Simulation summary

Tl2CdGeBr6 [R3]
functional: r2SCAN+rVV10
basal-plane hole effective mass: 0.83 m_0
hole effective mass along c: 0.92 m_0

CaGdCuS3 [Cmcm]
functional: DFT (r2SCAN)
hole effective mass along a: 1.0 m_0
hole effective mass along c: 1.4 m_0
b-axis hole effective mass: 2.7 m_0

RbBeCrS3 [Cmcm]
functional: DFT (r2SCAN)
hole effective mass along a: 0.51 m_0
hole effective mass along c: 7.5 m_0
b-axis hole effective mass: 18 m_0

Ca2BeN2 [I4/mmm]
functional: DFT (r2SCAN)
basal-plane hole effective mass: 0.76 m_0
hole effective mass along c: 15 m_0